Computed values

| formula | space group | system | functional | result |
|---|---|---|---|---|
| MoS3 | Pbcn | - | PBEsol | ρ 3.391 g cm⁻³; mean nearest-neighbour distance 2.157 Å; unit cell dimension a 8.143 Å; unit cell dimension b 11.34 Å; c lattice constant 8.148 Å; avg. 1NN shell distance (S site) 2.215 Å |
| L12 CoPt₃ | - | uniaxially strained by -0.5% along [001] | PBEsol | ρ 19.09 g cm⁻³; mean nearest-neighbour distance 2.703 Å; smallest first-neighbour distance of cobalt 2.703 Å; maximum distance from Co to its first-shell neighbors 2.712 Å; mean transverse normal strain 0.186 % |